{"compound": "cubic MgO", "space_group": "#225", "system": "nitrogen–vacancy complex (N_O–V_Mg), charge 0, spin 1/2, about Cs symmetry, nucleus: Mg with 5 O at 2.03 to 2.16 Å and 1 N at 2.21 Å, 2.21 Å from the atom with the most spin, mean of 2 alike", "method": "DD-PBE0 on HSE06 geometries", "remark": "this charge is never the stable one", "quadrupole coupling eQVzz/h of ²⁵Mg [MHz]": 3.08, "net spin on the atom (in its Voronoi cell) [electrons]": -0.002}